the gas-phase ion-pair formation e⁻ + NbO(OH)3 → Nb(OH)3⁺ + O⁻ + e⁻ / r2SCAN-D4//ωB97X-D3(BJ) (remark: not checked against measurements) / E$_{th}$ (thermochemical, 0 K): 12.77 eV
cubic GaAs, Se substituting for As (Se$_\text{As}$), [defect] = 1×10²⁰ cm⁻³, q = +1, ignoring scattering from mobile carriers / HSE06 (partly with r2SCAN force constants) + T-matrix and Boltzmann transport (remark: the same calculation in r2SCAN missed its lab check on dopants that give free carriers; the defect's scattering is probably a little low) / κ$_{L}$ reduction at 300 K: 11 % / defect-induced thermal resistivity at 300 K: 2.6 m K/kW
H-covered GaN(0001)-2×2 with N adatoms, neutral Mg atom on Ga's site, 1.05 nm² cell / rev-vdW-DF2//r2SCAN+rVV10 (remark: r2SCAN+rVV10 missed its lab check; the dopant has lost some of that site's bonds; the polar slab has an unscreened field) / segregation energy from the fifth atomic layer to the top atomic layer (a site that bears an adatom) (negative if favourable): -0.39 eV
nitrogen adatom on the clean TiN (100) surface, at an adsorbate coverage of 0.86 per square nanometre / r2SCAN+rVV10 (remark: a bond of the surface opens) / shortest adsorbate–surface N–Ti distance: 2.14 Å / shortest interfacial N–N bond (adsorbate–surface): 1.40 Å
gaseous TaCpCl4, name: tetrachloro(cyclopentadienyl)tantalum / PBE0-D3(BJ)//ωB97X-D3(BJ) (remark: not checked against measurements) / first vertical ionization energy: 9.56 eV / adiabatic IP: 9.06 eV / EA_vert: 2.02 eV / adiabatic electron affinity (AEA): 2.26 eV / E(neutral) − E(anion) at the anion's equilibrium geometry: 2.45 eV
the aqueous cleavage of the Ge-O bond of Ge(OH)3-OSiH3 (a cluster model of SiGe's oxide) by water, 3 further explicit waters, in pure water, associative path / DLPNO-CCSD(T)/CBS//B3LYP-D4 plus ωB97M-V/SMD solvation (remark: this method missed its lab check; in ωB97M-V/SMD it lies below a neighboring minimum, so is no barrier from that side) / ΔG(TS2, 2 H transfers) vs. separated reactants at 25 °C: 70.4 kJ mol⁻¹ / TS3 free energy referenced to the free reactants (H transfer, 25 °C): 62.9 kJ mol⁻¹ / relative Gibbs energy of TS4 (Ge-O bond breaking, 25 °C, separated reactants set to zero): 51.8 kJ mol⁻¹
gas-phase reaction ReO3(OiPr) → ReO3(OH) + propene / PBE0-D3(BJ) (remark: not checked against measurements) / heat of reaction at 298 K (ΔH, negative if exothermic): 92.1 kJ mol⁻¹ / ΔS$_{rxn}$ at 298 K and 1 bar: 179 J/(mol K)
O interstitial in amorphous InGaZnO$_{4}$ (cooling rate 270 K/ps), at a site where it rests at charge 0 as a peroxide ion, with O bonded to In at 2.16 Å, In at 2.19 Å, Zn at 2.37 Å, and O bonded to Zn at 1.96 Å, Zn at 2.06 Å / HSE06 (relaxed in HSE06) (remark: a learned potential made the glass; not checked against measurements, and a related check on crystals missed; one site in one model; a lower form of another sort isn't counted) / (0/−) defect level below the bottom of the conduction band: 0.47 eV / (−/2−) defect level below the bottom of the conduction band: 1.40 eV / (0/−) defect level above the top of the valence band: 2.08 eV / (−/2−) defect level above the top of the valence band: 1.14 eV
gas-phase reaction MgCp(SiMe3) → MgCp + SiMe3 / ωB97M(2)//PBE0-D3(BJ) (remark: not checked against measurements) / BDE_298: 234.0 kJ mol⁻¹
MoCp(CO)2(NO) adsorbed on Mo(110) precovered with 1.1 (Cp) per nm², cell cross-section 1.75 nm^2 / rev-vdW-DF2 (remark: it may split as it lands) / minimum Mo(ads)-Mo(surf) bond distance: 2.80 Å / shortest C-Mo distance (adsorbate C, surface Mo): 2.19 Å / shortest O-Mo distance (adsorbate O, surface Mo): 2.10 Å / shortest N-Mo distance (adsorbate N, surface Mo): 2.10 Å / longest Mo-C bond length in the adsorbate: 2.36 Å / d(C–C) in the adsorbate: 1.43 Å
cubic BAs (space group F$\bar{4}$3m), Mg substituting for B at the (111) coherent twin boundary, rotational twin, -1 charge state, energy zero at its bulk site on the lower-energy side of the polar interface / HSE06 on r2SCAN geometries (VASP) (remark: not checked against measurements; uncertain by about 0.005 eV from the potential step across the fault) / site energy E$_{site}$ in hexagonal (ABA) stacking at a distance of 1.1 Å from the central plane of the fault in the anion-face direction: -0.080 eV / E$_{seg}$ (cubic stacking, 1.7 Å from the fault midplane toward the cation face): -0.136 eV
the reaction SiIN(C(CH3)(NCH3))(CH3)* → Me-amd* + SiI* on Si-terminated MnP-type RhSi(011) (axes b < a < c), Me-amd: N,N'-dimethylacetamidinate / r2SCAN+rVV10//rev-vdW-DF2 (remark: the same calculation in rev-vdW-DF2 missed its lab check) / activation energy from the adsorbed reactant: 0.76 eV
SiH$_{3}$I(ads) → SiH$_{2}$I(ads) + H(ads) on NiSi(111) with mixed Ni/Si termination / rev-vdW-DF2 (remark: DFT didn't follow the whole path) / breaking Si-H bond distance at the TS: 2.35 Å / magnitude of the imaginary vibrational wavenumber at the saddle point, slab kept rigid: 596 cm⁻¹ / net QTAIM charge on the adsorbate in the transition state: -0.40 e / ΔZPE‡ (forward): -0.08 eV
hexagonal LuAuSi (space group P$\bar{6}$m2), crystal structure from r2SCAN / LAK / average carrier speed at the Fermi level: 6.43 ×10⁵ m/s
β-Si$_{3}$N$_{4}$, Y substituting for Si (Y$_\text{Si}$), defects of charge -1 at 1×10²⁰ cm⁻³, no scattering by free electrons or holes, mean over crystal directions / r2SCAN + T-matrix and Boltzmann transport (remark: this method missed its lab check on dopants that give free carriers; the defect's scattering is probably a little low; this method makes the pure crystal's conductivity far too high) / defect-induced thermal resistivity at 300 K: 13 m K/kW
diamond cubic Si (space group Fd$\bar{3}$m), pair made of substitutional Al and substitutional Pt (Al$_\text{Si}$–Pt$_\text{Si}$), charge 0, spin 1/2, about C1 symmetry, nucleus: Si with 4 Si at 2.34 to 2.35 Å, 6.12 Å from the atom with the most spin, mean of 2 alike / PBEsol on HSE06 geometries (remark: the isotropic part lacks core polarization) / isotropic hyperfine interaction with the ²⁹Si nucleus: -19.6 MHz / anisotropic ²⁹Si hyperfine constant b (A∥ = a + 2b): -4.15 MHz
alpha-quartz SiO2 (space group P3221), Al on Si's site next to interstitial F, charge +1, spin 1/2, about C1 symmetry, nucleus: O with 2 Si at 1.59 to 1.63 Å, 2.62 Å from the atom with the most spin / r2SCAN on HSE06 geometries (remark: a lower, rearranged state exists; HSE06, which gave the structure, may spread the hole too far) / oxygen-17 quadrupole coupling constant (QCC): -4.94 MHz / spin density integrated over the atom's Voronoi cell: 0.026 electrons
isolated system of one neutral boron atom and one neutral tantalum atom, energies in the center-of-mass system, collision at zero impact parameter, lowest state found / scalar-relativistic ωB97M-V (remark: not checked against measurements; lacks spin-orbit coupling, which matters here) / minimum internuclear distance at a collision energy of 1 eV: 1.497 Å / minimum internuclear distance at a collision energy of 3 eV: 1.401 Å / minimum internuclear distance at a collision energy of 10 eV: 1.250 Å / minimum internuclear distance at a collision energy of 30 eV: 1.051 Å / minimum internuclear distance at a collision energy of 100 eV: 0.818 Å / minimum internuclear distance at a collision energy of 300 eV: 0.611 Å
Ru(0001), with a full layer of H in fcc hollows, surface Ru atom (bonded to 2 H and 9 Ru, and to O of the adsorbate; level with the adsorbate-free surface's top heavy atom; one of 3 alike) beside intact adsorbed O2, coverage 0.99 per nm² / RPBE ΔSCF on r2SCAN+rVV10 geometries (remark: at best metastable, as a reacted form is lower; a bond of the surface opens) / binding energy of the Ru 3d5/2 photoemission line (zero at the Fermi level, calibrated using one measured line): 279.97 eV / ΔBE(Ru 3d5/2) vs. the substrate peak: -0.03 eV
gaseous ZrCl2I, name: dichloroiodozirconium / CCSD(T)//ωB97X-D3(BJ) (remark: not checked against measurements) / adiabatic IP: 7.70 eV
Al(CH$_{3}$)$_{2}$Cl + HCl → Al(CH$_{3}$)Cl$_{2}$ + CH$_{4}$ protolysis transition state in the gas phase, singlet PES / ωB97X-D3(BJ) / d(Al–C) of the breaking bond: 2.03 Å / MBO(Al–C) for the breaking bond: 0.84 / d(H–Cl) of the breaking bond: 1.43 Å / MBO(H–Cl) for the breaking bond: 0.63 / incipient Al–Cl bond distance: 2.43 Å / Mayer's bond order for the nascent aluminum-chlorine bond: 0.50
an isolated pair of neutral B and Pb atoms, lowest electronic state found, spin-unrestricted / scalar-relativistic r2SCAN / ⟨S²⟩ at 1.8 Å: 3.75 / ⟨S²⟩ at 2 Å: 3.75
S vacancy near the interface of amorphous HfO$_{2}$ on monolayer MoS$_{2}$, 1.5 Å into the monolayer MoS2 from interface 1, total charge +1, reaction: H in the S vacancy → the vacancy + H on a nearby anion / r2SCAN+rVV10 + harmonic transition-state theory (remark: one path at one site in one model; only H's modes are counted; no tunnelling; not checked against measurements) / deuterium kinetic isotope effect (k$_{H}$/k$_{D}$) on the forward rate constant at 125 °C: 1.1 / deuterium kinetic isotope effect (k$_{H}$/k$_{D}$) on the forward rate constant at 400 °C: 1.2
wurtzite GaN with Sc on 8.33% of the cation sites, (0001) film at -2% biaxial strain, one quasi-random Ga44Sc4N48 cell / r2SCAN+rVV10 (remark: this method missed its lab check) / ion-clamped dielectric constant perpendicular to c: 5.37 / optical dielectric constant along the c-axis: 5.67
the gas-phase dissociative ionization e⁻ + AlEtCl → AlEt⁺ + Cl + 2 e⁻ / r2SCAN-D4//ωB97X-D3(BJ) (remark: not checked against measurements) / E$_{th}$ (thermochemical, 0 K): 11.26 eV
substrate-free ZrO$_{2}$ film with a thickness of 8 cation layers, cut parallel to the (011) plane of the polar Pca21 crystal, polar axis ∥ c, adsorbate-free, P+ and P− faces refer to the as-cut slab / r2SCAN+rVV10 (remark: not checked against measurements; the film left that phase as it relaxed, and what it became depends on the search) / surface excess energy per unit area relative to the parent crystal, averaged over both sides: 1.567 J/m² / energy with respect to the bulk monoclinic (P21/c) phase: 497.2 meV per cation / vacuum level step across the film (positive-polarization side minus negative-polarization side): 0.00 eV
gaseous Mo(NtBu)Me2⁻, anion of: (tert-butylimido)dimethylmolybdenum / ωB97M-V//ωB97X-D3(BJ) (remark: a ground state's spin is unsure) / spin multiplicity of the ground state: 2
antipolar Pbca phase of ZrO$_{2}$ with La substituted on 18.8% of the cation sites and 4.69% of the O sites vacant for charge compensation, fully relaxed, single Zr$_{26}$La$_{6}$O$_{61}$ SQS / PBEsol (remark: not checked against measurements) / total energy difference with respect to the monoclinic polymorph: -9.2 meV per formula unit
OH-terminated amorphous Al$_{2}$O$_{3}$ (7.2 OH nm⁻²), reaction O-H* + MoCl5 → O-MoCl4* + HCl at a full inhibitor layer of methanethiol (bound by MeSH + OH* → CH3S* + H2O; 4.5 per nm²), 1.11 nm² supercell, gas pressure 10 Pa / transition-state theory on rev-vdW-DF2//r2SCAN+rVV10 (remark: not checked against measurements; one patch of a glass that a learned potential made; the slab has a lower form; with estimated vibrations) / log10[k(400 °C)/s⁻¹] for the adsorbed precursor state reacting: -2.4
WO$_{2}$Cl$_{2}$ + Al(CH$_{3}$)$_{3}$ → WO$_{2}$(CH$_{3}$)Cl + Al(CH$_{3}$)$_{2}$Cl (gas-phase ligand exchange) / ωB97X-D3(BJ) / W–Cl bond distance (reacting bond, first reactant): 2.25 Å / Mayer's bond order for the reacting tungsten-chlorine bond in the first-listed reactant: 1.09 / W partial charge in the first reactant (Hirshfeld scheme): 0.78 e / d(Al–C) of the reacting bond in the second reactant: 1.96 Å / BO_Mayer(Al–C) of the reacting bond in reactant 2: 1.05 / Al Hirshfeld charge (reactant 2): 0.59 e
the reaction cyclo[CCHCHCHCHCH]* → cyclo[CCCHCHCHCH]* + H* on Ir(111) / RPBE//rev-vdW-DF2 (remark: not checked against measurements) / reaction energy at infinite separation of the adsorbed species: -0.25 eV
vapor-phase CH$_{4}$ addition to MoO$_{2}$Cl$_{2}$ producing Mo(CH$_{3}$O)(OH)Cl$_{2}$ / PW6B95-D3(BJ) on a saddle from the learned potential OrbMol-v2 (remark: not checked against measurements; DFT didn't confirm this saddle) / singlet transition-state energy without ZPE relative to the free reactants: 316.4 kJ mol⁻¹